Within DFT-LDA, AgCu2InSe4Ti in P-42m (remark: doubtful: the cell and its end members may not have kept one structure) is found to have an enthalpy of mixing ΔH_mix from the P-43m end members Ag3InTiSe4 and Cu3InTiSe4 of -22.74 meV/atom.
CuAg2InTiSe4 in P-42m was studied in SCAN (remark: doubtful: the cell and its end members may not have kept one structure), where its enthalpy of mixing ΔH_mix from the P-43m end members Ag3InTiSe4 and Cu3InTiSe4 equals -22.33 meV/atom.